- TeBr<sub>3</sub> (Cm): r²SCAN+D3(BJ) theoretical band gap E<sub>g</sub> 2.3 eV
- Ba<sub>4</sub>RhAsCl<sub>2</sub> (P2/m): evGW@r²SCAN theoretical band gap E<sub>g</sub> 1.5 eV
- ScBi<sub>2</sub>SbS<sub>6</sub> (P1), +1.2% uniaxial strain parallel to [001]: HSE theoretical band gap E<sub>g</sub> 2.4 eV
- tetrafluorosilane (I-43m), P = 2 GPa: r²SCAN+D3(BJ) theoretical band gap E<sub>g</sub> 8.9 eV
- B<sub>3</sub>NP<sub>2</sub> (Imm2), +3.6% uniaxial strain parallel to [001]: GW (G0W0@HSE06) theoretical band gap E<sub>g</sub> 1.9 eV
- RuRh2Ag (P4/mmm): HSE12s theoretical band gap E<sub>g</sub> 0.0 eV
- Ge6SSeTe4 (P3m1): HISS theoretical band gap E<sub>g</sub> 0.9 eV
- Al<sub>6</sub>P<sub>5</sub>As (Pmm2): DD-RSH-CAM theoretical band gap E<sub>g</sub> 2.2 eV